Relaxed structures from a DFT study of these cases:
- F on N's site with added H near the interface of Si3N4 on the polar faces of GaN
- F on N's site near the interface of Si3N4 on the polar faces of GaN

They can include metastable forms and reference structures, such as a clean host or a free molecule. Learned potentials proposed many of the starting structures, and made any amorphous part.

A periodic cell (FGa75H22N145Si50, charge +3), relaxed in r2SCAN:
293
Lattice="11.4786 0 0 -0.4415 11.4701 0 -0.2932 -0.2245 23.9293" pbc="T T T"
H 7.223 10.297 0.028
N 10.155 1.231 0.442
N 0.027 6.627 0.555
N 9.181 4.401 0.689
N 1.68 0.433 0.847
N 6.989 1.968 0.803
N 3.834 2.713 0.836
N 0.759 3.562 0.836
N 6.127 4.983 0.762
N 2.162 8.857 0.822
N 10.53 9.63 0.791
N 4.298 11.094 0.78
N 3.052 5.774 0.873
N 8.301 7.355 0.946
N 5.261 8.082 0.892
N 7.409 10.404 1.016
Ga 8.736 2.495 1.228
Ga 0.395 1.679 1.345
Ga 1.782 7.031 1.344
Ga 10.131 7.834 1.343
Ga 9.223 10.976 1.291
Ga 6.518 0.276 1.431
Ga 3.37 0.903 1.44
Ga 5.683 3.173 1.388
Ga 2.577 4.08 1.449
Ga 10.948 4.869 1.403
Ga 7.839 5.553 1.447
Ga 4.75 6.263 1.39
Ga 0.837 10.182 1.363
Ga 3.91 9.342 1.475
Ga 6.99 8.617 1.553
N 0.349 1.739 3.335
N 8.79 2.501 3.264
N 10.964 4.825 3.335
N 1.693 7.093 3.348
N 10.095 7.844 3.348
N 9.212 10.942 3.292
N 6.524 0.2 3.396
N 3.467 0.948 3.4
N 5.645 3.258 3.36
N 2.564 4.001 3.402
N 7.867 5.544 3.388
N 4.809 6.319 3.374
N 3.898 9.369 3.403
N 0.808 10.124 3.356
N 6.991 8.616 3.476
Ga 7.005 1.999 3.932
Ga 10.526 9.671 3.931
Ga 1.678 0.454 3.963
Ga 10.086 1.242 3.973
Ga 3.893 2.732 4.006
Ga 0.803 3.501 3.978
Ga 9.21 4.256 3.953
Ga 6.081 5.022 3.99
Ga 3.023 5.802 3.952
Ga -0.036 6.581 3.97
Ga 8.319 7.326 3.978
Ga 5.204 8.084 4.029
Ga 2.115 8.868 4
Ga 7.448 10.444 3.977
Ga 4.336 11.162 4.036
N 7.002 1.995 5.922
N 0.806 3.508 5.948
N 9.219 4.265 5.922
N 6.093 5.027 5.946
N 3.017 5.804 5.936
N 7.449 10.436 5.947
N 1.679 0.455 5.955
N 10.091 1.221 5.953
N 3.891 2.742 5.968
N -0.056 6.566 5.97
N 8.312 7.34 6.017
N 5.199 8.099 5.977
N 2.117 8.881 5.963
N 10.521 9.654 5.953
N 4.337 11.164 5.993
Ga 10.11 7.863 6.31
Ga 7.859 5.486 6.499
Ga 6.942 8.681 6.507
Ga 6.545 0.227 6.579
Ga 3.439 0.969 6.6
Ga 0.378 1.73 6.607
Ga 8.757 2.482 6.567
Ga 5.656 3.234 6.568
Ga 2.573 4.022 6.579
Ga 10.977 4.763 6.573
Ga 4.773 6.3 6.573
Ga 1.736 7.094 6.568
Ga 3.877 9.387 6.593
Ga 0.816 10.16 6.611
Ga 9.201 10.927 6.599
N 8.756 2.512 8.533
N 5.659 3.237 8.53
N 2.575 4.025 8.55
N 10.993 4.786 8.539
N 7.859 5.529 8.477
N 4.793 6.299 8.536
N 1.742 7.104 8.522
N 6.943 8.675 8.499
N 3.876 9.373 8.544
N 6.547 0.206 8.556
N 3.446 0.973 8.565
N 0.387 1.73 8.592
N 0.811 10.156 8.594
N 9.207 10.928 8.571
Ga 8.202 7.339 8.719
N 10.053 7.903 8.836
Ga 9.213 4.296 9.12
Ga 6.095 5.002 9.137
Ga 0.049 6.527 9.119
Ga 5.187 8.094 9.126
Ga 10.084 1.255 9.19
Ga 6.988 1.991 9.175
Ga 3.892 2.752 9.203
Ga 0.846 3.501 9.239
Ga 3.03 5.792 9.185
Ga 2.132 8.878 9.225
Ga 7.442 10.434 9.182
Ga 4.317 11.156 9.166
Ga 1.719 0.463 9.271
Ga 10.562 9.803 9.32
H 9.942 7.672 9.829
N 9.201 4.374 11.046
F 8.21 7.337 10.983
N 10.068 1.254 11.132
N 7.002 1.979 11.148
N 6.122 4.984 11.092
N 3.018 5.799 11.133
N -0.038 6.651 11.058
N 5.238 8.053 11.065
N 4.288 11.103 11.107
N 3.893 2.768 11.159
N 0.825 3.545 11.236
N 2.144 8.843 11.185
N 7.458 10.4 11.156
N 1.733 0.459 11.253
N 10.577 9.815 11.35
Ga 6.473 0.193 11.721
Ga 8.784 2.563 11.701
Ga 10.97 4.874 11.681
Ga 4.791 6.254 11.719
Ga 5.647 3.197 11.791
Ga 7.801 5.436 11.801
Ga 1.742 7.047 11.838
Ga 6.847 8.737 11.781
Ga 3.921 9.309 11.766
Ga 3.502 0.985 11.867
Ga 0.358 1.728 11.86
Ga 2.605 4.049 11.939
Ga 10.48 8.045 11.936
Ga 9.125 11.051 11.943
Ga 1.02 10.182 12.056
H 3.744 1.107 13.439
H 0.213 1.505 13.388
N 6.126 -0.007 13.546
N 8.96 2.962 13.544
N 10.826 5.195 13.6
N 8.133 5.784 13.611
N 5.039 6.084 13.595
N 7 8.243 13.562
N 1.411 7.143 13.739
N 10.032 7.813 13.682
N 4.078 8.679 13.737
N 2.951 4.285 13.799
N 9.05 -0.009 13.936
N 5.584 3.126 13.856
H 0.01 4.513 14.026
N 1.59 9.827 13.96
H 6.555 3.371 14.088
Si 9.192 4.568 14.104
H 4.29 9.608 14.139
Si 8.418 7.423 14.165
Si 5.495 7.587 14.212
Si -0.173 6.799 14.33
Si 4.558 4.635 14.369
H 0.464 2.639 14.478
Si 2.404 8.345 14.501
H 9.352 10.978 14.507
Si 5.606 1.321 14.595
Si 6.978 11.183 14.635
Si 8.851 1.729 14.723
N 0.557 3.402 15.151
N 7.272 1.379 15.274
Si 2.183 3.9 15.28
Si 0.903 10.602 15.263
N 1.526 0.807 15.501
N 10.676 10.637 15.672
N 3.385 2.732 15.836
N 9.216 4.326 15.76
N 4.666 0.447 15.897
N 10.111 1.834 15.906
N 5.708 7.645 15.904
N 8.477 7.847 15.853
N 6.603 10.163 15.919
N -0.376 6.771 16.042
N 4.72 4.828 16.086
Si 10.629 3.452 16.196
N 2.819 8.035 16.165
Si -0.095 0.796 16.295
Si 3.027 1.174 16.281
H 9.041 5.098 16.393
N 1.96 5.254 16.397
Si 7.05 8.584 16.46
Si 9.81 7.574 16.922
Si 4.387 7.919 16.912
N 1.295 10.012 16.888
Si 5.282 10.857 16.931
Si 4.549 3.334 16.989
H 6.447 2.067 17.084
Si 3.456 5.388 17.21
Si 0.516 5.732 17.189
Si -0.36 10.185 17.302
N 4.256 9.569 17.526
N 11.087 4.198 17.63
Si 2.518 9.163 17.618
N 5.702 2.351 17.723
H 6.818 6.032 17.844
N 2.595 1.349 17.922
N 10.305 8.906 17.943
N -0.138 0.305 18.003
N 9.4 6.418 18.095
N 4.075 6.691 18.103
N 6.858 0.109 18.172
N 3.499 3.993 18.193
N 7.094 8.758 18.159
H 2.063 0.603 18.344
N 0.61 6.741 18.603
H 8.724 2.134 18.706
Si 7.928 5.977 18.809
Si 2.677 2.723 18.941
Si 7.378 10.354 18.892
N 9.652 2.194 19.117
Si 10.066 3.873 19.074
Si 5.912 1.263 19.162
N 8.363 4.413 19.346
N 2.113 8.844 19.339
Si 10.367 0.674 19.425
Si 10.57 6.501 19.389
N 8.986 10.662 19.504
Si 6.507 8.114 19.732
Si 10.114 9.287 19.656
Si 4.286 6.267 19.837
N 4.981 -0.083 19.953
N 1.308 3.021 19.97
Si 1.613 7.262 19.957
N 3.832 2.284 20.108
N 10.936 4.968 20.089
N 5.435 4.89 20.17
N 2.574 5.853 20.277
N 7.502 6.85 20.257
N 9.899 7.762 20.325
N 4.898 7.915 20.276
N 6.647 9.743 20.325
N 6.41 2.459 20.377
Si 7.121 4.024 20.444
N 2.146 0.313 20.503
Si 1.137 4.647 20.622
N -0.023 9.881 20.602
Si 1.721 10.059 20.589
Si 3.78 0.728 20.795
Si 4.902 3.355 20.758
Si 4.783 9.723 20.811
N 10.993 0.928 21.136
Si 1.134 1.589 21.056
H -0.384 10.692 21.121
Si 8.695 7.366 21.482
H 0.169 8.23 21.529
N 0.708 7.364 21.571
N 3.138 9.868 21.682
Si 7.263 10.087 21.925
N 8.365 0.279 22.142
N 7.363 4.297 22.18
N 0.78 4.826 22.332
N 8.207 8.738 22.34
N 4.514 3.633 22.413
N 9.548 6.022 22.373
N 5.532 10.138 22.413
H 7.555 0.832 22.45
N 4.079 0.935 22.472
Si 9.802 1.255 22.488
N 1.674 2.292 22.541
N 10.119 3.029 22.521
H 5.491 6.124 22.565
Si -0.162 6.232 22.648
Si 8.969 4.391 22.835
Si 5.784 4.723 22.934
Si 3.426 2.401 23.04
Si 0.38 3.345 23.039
Si 4.051 10.823 22.955
H 1.928 8.631 23.728
H 10.158 9.376 23.698
H 5.014 7.92 23.802
H 7.958 7.293 23.862

A periodic cell (FGa75H22N145Si50, charge +3), relaxed in r2SCAN:
293
Lattice="11.4786 0 0 -0.4415 11.4701 0 -0.2932 -0.2245 23.9293" pbc="T T T"
H 7.241 10.293 0.033
N 10.159 1.23 0.451
N 0.033 6.63 0.551
N 9.184 4.403 0.694
N 1.687 0.434 0.846
N 6.993 1.967 0.804
N 3.841 2.714 0.845
N 0.762 3.565 0.844
N 6.133 4.982 0.769
N 2.168 8.858 0.834
N 10.539 9.635 0.79
N 4.304 11.092 0.789
N 3.058 5.777 0.871
N 8.306 7.356 0.94
N 5.268 8.08 0.903
N 7.417 10.402 1.022
Ga 8.737 2.5 1.251
Ga 9.232 10.971 1.316
Ga 6.53 0.275 1.447
Ga 0.404 1.679 1.36
Ga 5.692 3.173 1.408
Ga 10.952 4.875 1.42
Ga 4.753 6.264 1.41
Ga 1.786 7.032 1.363
Ga 10.135 7.841 1.351
Ga 0.843 10.184 1.381
Ga 3.373 0.902 1.455
Ga 2.584 4.086 1.464
Ga 7.846 5.561 1.463
Ga 3.917 9.338 1.493
Ga 6.999 8.614 1.569
N 0.356 1.746 3.341
N 8.796 2.509 3.275
N 10.968 4.837 3.345
N 10.105 7.851 3.325
N 9.22 10.942 3.303
N 6.533 0.202 3.407
N 3.474 0.952 3.409
N 5.654 3.265 3.373
N 2.57 4.006 3.411
N 7.876 5.554 3.393
N 4.814 6.321 3.389
N 1.693 7.095 3.356
N 3.909 9.369 3.416
N 0.815 10.128 3.364
N 7.004 8.616 3.481
Ga 7.012 2.002 3.947
Ga 1.682 0.456 3.974
Ga 10.093 1.243 3.982
Ga 3.9 2.738 4.018
Ga 0.804 3.513 3.989
Ga 9.214 4.269 3.971
Ga 6.098 5.032 4.009
Ga 3.024 5.81 3.97
Ga -0.048 6.604 4.007
Ga 8.353 7.338 4.014
Ga 5.223 8.087 4.047
Ga 2.121 8.867 4.012
Ga 10.533 9.655 3.963
Ga 7.457 10.437 3.994
Ga 4.343 11.162 4.046
N 7.007 1.997 5.932
N 9.219 4.279 5.938
N 3.021 5.811 5.949
N 10.532 9.659 5.941
N 1.688 0.466 5.96
N 10.094 1.232 5.959
N 3.9 2.75 5.979
N 0.808 3.519 5.956
N 6.11 5.037 5.966
N -0.062 6.587 5.971
N 8.343 7.351 5.992
N 5.22 8.103 5.996
N 2.128 8.883 5.973
N 7.454 10.428 5.963
N 4.342 11.167 6.001
Ga 7.878 5.536 6.524
Ga 6.985 8.649 6.532
Ga 6.554 0.224 6.579
Ga 3.445 0.974 6.603
Ga 0.383 1.74 6.605
Ga 8.762 2.496 6.569
Ga 5.668 3.245 6.574
Ga 2.576 4.03 6.583
Ga 10.983 4.792 6.579
Ga 4.779 6.305 6.582
Ga 1.719 7.093 6.579
Ga 10.127 7.891 6.562
Ga 3.889 9.383 6.596
Ga 0.816 10.165 6.601
Ga 9.218 10.925 6.588
N 8.758 2.513 8.539
N 5.666 3.246 8.543
N 7.875 5.566 8.511
N 4.787 6.299 8.547
N 1.716 7.1 8.538
N 6.989 8.641 8.532
N 6.546 0.206 8.559
N 3.447 0.977 8.573
N 0.394 1.739 8.594
N 2.576 4.028 8.556
N 10.991 4.802 8.552
N 10.111 7.916 8.576
N 3.892 9.367 8.551
N 0.819 10.161 8.594
N 9.214 10.924 8.569
Ga 8.331 7.361 8.845
Ga 9.213 4.303 9.112
Ga 6.111 5.021 9.129
Ga -0.043 6.601 9.12
Ga 5.217 8.089 9.116
Ga 7.444 10.423 9.149
Ga 10.093 1.249 9.166
Ga 6.992 1.992 9.168
Ga 3.893 2.76 9.195
Ga 0.837 3.521 9.228
Ga 3.01 5.804 9.179
Ga 2.134 8.87 9.204
Ga 10.551 9.71 9.249
Ga 4.317 11.154 9.154
Ga 1.712 0.46 9.262
F 8.331 7.389 11.032
N 10.073 1.268 11.115
N 9.196 4.372 11.053
N 6.123 4.995 11.097
N 3.01 5.802 11.137
N -0.052 6.645 11.058
N 5.245 8.05 11.068
N 7.443 10.406 11.136
N 4.281 11.102 11.104
N 7 1.98 11.153
N 3.889 2.77 11.164
N 0.821 3.542 11.24
N 2.143 8.839 11.18
N 1.734 0.456 11.272
N 10.564 9.793 11.313
Ga 6.468 0.193 11.704
Ga 8.783 2.563 11.69
Ga 10.969 4.874 11.664
Ga 4.782 6.256 11.71
Ga 3.917 9.303 11.747
Ga 3.508 0.985 11.842
Ga 5.647 3.205 11.779
Ga 7.799 5.421 11.811
Ga 1.717 7.048 11.817
Ga 10.372 8.002 11.826
Ga 6.839 8.754 11.779
Ga 9.124 11.047 11.833
Ga 0.356 1.73 11.854
Ga 2.596 4.055 11.926
Ga 0.986 10.156 12.006
H 0.193 1.496 13.386
N 6.093 -0.044 13.529
H 3.861 1.146 13.454
N 8.949 2.981 13.54
N 10.822 5.205 13.6
N 8.14 5.805 13.621
N 5.033 6.079 13.595
N 10.04 7.846 13.647
N 7.007 8.252 13.559
N 1.422 7.126 13.737
N 4.088 8.664 13.737
N 5.556 3.129 13.842
N 2.932 4.274 13.797
N 8.991 0.049 13.879
H 0.009 4.528 14.016
N 1.604 9.8 13.964
H 6.523 3.353 14.101
Si 9.193 4.58 14.102
Si 8.434 7.445 14.15
H 4.296 9.598 14.126
Si 5.508 7.578 14.203
Si -0.173 6.816 14.302
H 9.339 11.078 14.34
Si 4.541 4.629 14.353
Si 5.506 1.294 14.533
H 0.432 2.625 14.457
Si 2.428 8.31 14.491
Si 6.937 11.199 14.621
Si 8.787 1.756 14.711
N 7.208 1.387 15.24
N 0.536 3.365 15.156
Si 2.161 3.887 15.271
Si 0.981 10.559 15.28
N 1.464 0.756 15.548
H 9.965 9.932 15.463
N 10.719 10.558 15.731
N 3.343 2.702 15.831
N 9.199 4.311 15.757
N 8.521 7.926 15.84
N 4.622 0.41 15.894
N 10.068 1.8 15.907
N 5.741 7.629 15.899
N 6.605 10.173 15.914
N -0.377 6.782 16.028
N 4.693 4.804 16.075
Si 10.609 3.434 16.191
N 2.84 8.02 16.166
Si -0.132 0.802 16.336
Si 3.003 1.151 16.307
H 9.027 5.074 16.401
N 1.943 5.239 16.39
Si 7.059 8.599 16.457
Si 9.825 7.573 16.928
Si 4.415 7.889 16.904
N 1.365 10.022 16.92
Si 5.278 10.852 16.93
Si 4.521 3.313 16.976
H 6.413 2.043 17.06
Si 3.441 5.375 17.203
Si 0.504 5.725 17.179
N 4.291 9.537 17.534
Si -0.232 10.185 17.457
N 11.07 4.188 17.621
Si 2.571 9.125 17.639
N 5.674 2.328 17.706
H 6.82 6.03 17.836
N 2.585 1.342 17.94
N -0.127 0.311 18.024
N 10.333 8.915 17.954
N 9.397 6.424 18.093
N 4.075 6.675 18.097
N 6.851 0.109 18.169
N 3.482 3.981 18.184
N 7.109 8.759 18.158
H 2.158 0.574 18.432
N 0.607 6.735 18.595
H 8.697 2.127 18.761
Si 7.924 5.973 18.808
Si 7.368 10.356 18.895
Si 2.672 2.722 18.952
N 9.649 2.186 19.11
Si 10.06 3.867 19.072
Si 5.896 1.263 19.157
N 8.361 4.409 19.34
N 2.117 8.832 19.343
Si 10.571 6.493 19.391
Si 10.354 0.676 19.465
N 8.98 10.663 19.503
Si 6.508 8.112 19.734
Si 10.092 9.279 19.677
Si 4.288 6.256 19.837
N 4.971 -0.09 19.947
N 1.302 3.012 19.976
Si 1.611 7.248 19.96
N 3.833 2.277 20.108
N 10.935 4.959 20.081
N 5.432 4.882 20.16
N 2.573 5.842 20.271
N 7.5 6.845 20.254
N 9.894 7.752 20.326
N 4.897 7.909 20.269
N 6.643 9.742 20.325
N 6.41 2.456 20.364
Si 7.12 4.021 20.447
N 2.146 0.305 20.511
Si 1.132 4.637 20.63
N -0.024 9.885 20.574
Si 1.73 10.05 20.602
Si 3.782 0.723 20.806
Si 4.903 3.351 20.762
Si 4.782 9.72 20.817
N 10.994 0.918 21.149
Si 1.136 1.585 21.071
H -0.378 10.699 21.1
Si 8.692 7.353 21.49
H 0.161 8.217 21.523
N 0.705 7.356 21.561
N 3.14 9.862 21.687
Si 7.261 10.087 21.931
N 8.364 0.278 22.146
N 7.365 4.291 22.179
N 0.777 4.822 22.332
N 8.211 8.739 22.323
N 4.519 3.627 22.414
N 9.55 6.014 22.369
N 5.531 10.136 22.411
H 7.558 0.825 22.475
N 4.082 0.93 22.477
Si 9.799 1.251 22.522
N 1.679 2.292 22.547
N 10.123 3.024 22.524
H 5.495 6.113 22.561
Si -0.161 6.228 22.663
Si 8.97 4.385 22.846
Si 5.787 4.718 22.949
Si 4.055 10.821 22.972
Si 3.432 2.399 23.055
Si 0.382 3.343 23.053
H 1.936 8.632 23.741
H 10.172 9.392 23.698
H 5.018 7.913 23.812
H 7.954 7.285 23.859

A periodic cell (FGa75H22N145Si50, charge +2, net moment 1 μB), relaxed in r2SCAN:
293
Lattice="11.4786 0 0 -0.4415 11.4701 0 -0.2932 -0.2245 23.9293" pbc="T T T"
H 7.237 10.293 0.029
N 10.16 1.23 0.444
N 0.033 6.629 0.55
N 9.185 4.403 0.691
N 1.685 0.432 0.844
N 6.992 1.966 0.8
N 3.838 2.713 0.841
N 0.762 3.564 0.84
N 6.131 4.981 0.767
N 2.166 8.857 0.832
N 10.537 9.633 0.786
N 4.302 11.092 0.785
N 3.055 5.776 0.869
N 8.304 7.355 0.936
N 5.265 8.08 0.898
N 7.416 10.402 1.017
Ga 8.738 2.497 1.244
Ga 10.134 7.839 1.349
Ga 9.231 10.972 1.31
Ga 6.528 0.274 1.443
Ga 0.401 1.678 1.357
Ga 5.69 3.171 1.403
Ga 10.952 4.874 1.418
Ga 4.751 6.263 1.407
Ga 1.784 7.031 1.364
Ga 0.84 10.182 1.381
Ga 3.372 0.901 1.452
Ga 2.582 4.085 1.462
Ga 7.845 5.559 1.46
Ga 3.915 9.339 1.489
Ga 6.998 8.613 1.564
N 0.354 1.744 3.339
N 8.795 2.504 3.269
N 10.967 4.835 3.342
N 10.102 7.848 3.321
N 9.219 10.939 3.297
N 6.53 0.199 3.401
N 3.471 0.949 3.406
N 5.65 3.26 3.368
N 2.568 4.005 3.409
N 7.873 5.551 3.389
N 4.81 6.319 3.383
N 1.691 7.093 3.355
N 3.905 9.367 3.412
N 0.812 10.125 3.362
N 7 8.614 3.475
Ga 7.01 1.999 3.946
Ga 1.679 0.452 3.977
Ga 10.091 1.239 3.982
Ga 3.897 2.735 4.018
Ga 0.802 3.511 3.991
Ga 9.213 4.264 3.967
Ga 6.093 5.029 4.005
Ga 3.021 5.808 3.974
Ga -0.051 6.603 4.008
Ga 8.35 7.336 4.014
Ga 5.219 8.085 4.045
Ga 2.118 8.865 4.015
Ga 10.53 9.651 3.965
Ga 7.455 10.435 3.992
Ga 4.341 11.16 4.047
N 7.004 1.993 5.928
N 9.219 4.271 5.929
N 10.527 9.653 5.939
N 1.683 0.461 5.96
N 10.092 1.226 5.957
N 3.894 2.746 5.976
N 0.805 3.516 5.956
N 6.1 5.032 5.956
N 3.017 5.81 5.95
N -0.067 6.585 5.969
N 8.337 7.346 5.984
N 5.213 8.099 5.989
N 2.123 8.88 5.973
N 7.453 10.427 5.956
N 4.339 11.164 5.998
Ga 7.872 5.525 6.515
Ga 6.979 8.648 6.531
Ga 6.553 0.218 6.583
Ga 3.441 0.969 6.607
Ga 0.379 1.736 6.612
Ga 8.76 2.49 6.57
Ga 5.663 3.24 6.575
Ga 2.573 4.028 6.588
Ga 10.979 4.791 6.582
Ga 4.777 6.303 6.588
Ga 1.713 7.091 6.587
Ga 10.118 7.887 6.571
Ga 3.885 9.38 6.601
Ga 0.808 10.16 6.612
Ga 9.216 10.918 6.596
N 8.755 2.502 8.536
N 5.658 3.235 8.538
N 7.865 5.542 8.477
N 1.71 7.099 8.541
N 6.978 8.645 8.51
N 6.545 0.2 8.558
N 3.442 0.971 8.571
N 0.389 1.736 8.596
N 2.573 4.028 8.557
N 10.988 4.802 8.551
N 4.785 6.297 8.552
N 10.097 7.912 8.578
N 3.886 9.366 8.552
N 0.81 10.156 8.599
N 9.214 10.917 8.573
Ga 8.307 7.345 8.849
Ga 9.206 4.297 9.103
Ga 6.105 5.009 9.137
Ga -0.05 6.604 9.139
Ga 5.214 8.091 9.131
Ga 10.089 1.24 9.179
Ga 6.988 1.985 9.172
Ga 3.886 2.753 9.201
Ga 0.834 3.52 9.232
Ga 3.006 5.805 9.19
Ga 2.129 8.87 9.216
Ga 7.445 10.415 9.16
Ga 4.314 11.151 9.163
Ga 1.709 0.456 9.275
Ga 10.546 9.709 9.286
F 7.774 7.134 10.807
N 9.193 4.362 11.043
N 10.068 1.263 11.125
N 6.085 4.945 11.106
N 3.003 5.81 11.144
N -0.048 6.661 11.075
N 5.218 8.067 11.082
N 7.449 10.403 11.144
N 4.282 11.107 11.109
N 6.996 1.971 11.153
N 3.872 2.761 11.163
N 0.818 3.547 11.24
N 2.14 8.849 11.184
N 1.734 0.462 11.27
N 10.607 9.828 11.362
Ga 10.967 4.889 11.641
Ga 6.473 0.18 11.711
Ga 8.78 2.559 11.687
Ga 4.781 6.258 11.709
Ga 10.166 7.99 11.703
Ga 5.628 3.181 11.779
Ga 7.776 5.406 11.776
Ga 1.7 7.067 11.819
Ga 6.869 8.72 11.759
Ga 3.909 9.31 11.752
Ga 3.499 0.982 11.857
Ga 0.355 1.73 11.853
Ga 2.596 4.061 11.927
Ga 9.139 11.039 11.878
Ga 0.98 10.158 12.023
H 3.833 1.132 13.449
H 0.192 1.524 13.387
N 6.113 -0.03 13.54
N 8.953 2.98 13.538
N 10.832 5.225 13.588
N 8.194 5.823 13.576
N 5.05 6.086 13.598
N 6.997 8.258 13.57
N 10.084 7.877 13.715
N 4.083 8.684 13.748
N 2.952 4.282 13.798
N 1.457 7.123 13.754
N 9.03 0.009 13.924
N 5.572 3.125 13.851
H 0.021 4.537 14.005
N 1.579 9.805 13.967
H 6.546 3.352 14.083
Si 9.209 4.578 14.091
H 10.281 8.811 14.092
H 4.304 9.618 14.131
Si 8.384 7.424 14.171
Si 5.489 7.594 14.211
Si -0.097 6.764 14.337
Si 4.559 4.635 14.359
H 0.453 2.652 14.451
Si 2.424 8.346 14.505
H 9.335 11.016 14.49
Si 5.558 1.306 14.557
Si 6.964 11.194 14.628
Si 8.827 1.737 14.707
N 0.551 3.408 15.134
N 7.245 1.388 15.253
Si 2.184 3.895 15.272
Si 0.926 10.598 15.267
N 1.517 0.805 15.502
N 9.222 4.337 15.748
N 10.687 10.606 15.66
N 3.377 2.725 15.838
N 8.493 7.87 15.847
N 4.651 0.434 15.898
N 10.1 1.829 15.891
N 5.717 7.645 15.907
N 6.605 10.172 15.92
N -0.363 6.768 16.042
N 4.719 4.82 16.082
Si 10.627 3.446 16.184
N 2.825 8.032 16.178
Si -0.11 0.783 16.276
Si 3.02 1.169 16.287
H 9.058 5.105 16.388
N 1.961 5.245 16.399
Si 7.05 8.596 16.46
Si 9.82 7.569 16.927
Si 4.396 7.915 16.918
N 1.309 10.02 16.899
Si 5.28 10.859 16.93
Si 4.546 3.327 16.983
H 6.432 2.049 17.068
Si 3.461 5.383 17.207
Si 0.522 5.719 17.196
Si -0.347 10.181 17.305
N 4.266 9.564 17.535
N 11.084 4.188 17.623
Si 2.528 9.159 17.623
N 5.697 2.341 17.716
H 6.823 6.03 17.838
N 2.587 1.347 17.926
N 10.315 8.901 17.943
N -0.15 0.299 17.986
N 9.403 6.413 18.092
N 4.083 6.684 18.105
N 6.86 0.11 18.173
N 3.501 3.988 18.191
N 7.102 8.757 18.159
H 2.064 0.599 18.355
N 0.614 6.733 18.604
H 8.723 2.126 18.701
Si 7.929 5.972 18.807
Si 2.68 2.721 18.943
Si 7.379 10.354 18.893
N 9.651 2.188 19.112
Si 10.066 3.866 19.07
Si 5.91 1.264 19.161
N 8.364 4.409 19.344
N 2.115 8.838 19.342
Si 10.368 0.67 19.424
Si 10.573 6.494 19.391
N 8.989 10.658 19.502
Si 6.511 8.114 19.734
Si 10.116 9.284 19.657
Si 4.29 6.262 19.839
N 4.981 -0.084 19.952
N 1.31 3.018 19.97
Si 1.616 7.257 19.962
N 3.835 2.28 20.107
N 10.938 4.959 20.083
N 5.437 4.886 20.167
N 2.577 5.848 20.277
N 7.506 6.847 20.253
N 9.902 7.757 20.321
N 4.902 7.912 20.276
N 6.648 9.744 20.324
N 6.412 2.458 20.373
Si 7.124 4.022 20.448
N 2.147 0.311 20.505
Si 1.137 4.64 20.627
N -0.021 9.88 20.598
Si 1.725 10.056 20.592
Si 3.782 0.726 20.8
Si 4.905 3.353 20.761
Si 4.785 9.725 20.813
N 10.994 0.925 21.133
Si 1.135 1.587 21.06
H -0.382 10.693 21.115
Si 8.7 7.361 21.483
H 0.171 8.224 21.528
N 0.71 7.359 21.568
N 3.142 9.868 21.682
Si 7.265 10.087 21.927
N 8.367 0.278 22.143
N 7.367 4.294 22.181
N 0.781 4.822 22.331
N 8.211 8.738 22.326
N 4.518 3.629 22.414
N 9.553 6.018 22.368
N 5.533 10.138 22.411
H 7.563 0.823 22.479
N 4.081 0.933 22.474
Si 9.805 1.252 22.502
N 1.678 2.292 22.541
N 10.123 3.026 22.521
H 5.496 6.116 22.564
Si -0.157 6.23 22.659
Si 8.972 4.388 22.843
Si 5.788 4.719 22.946
Si 3.43 2.399 23.05
Si 0.383 3.344 23.048
Si 4.054 10.822 22.965
H 1.932 8.63 23.739
H 10.172 9.389 23.694
H 5.015 7.914 23.808
H 7.954 7.286 23.854
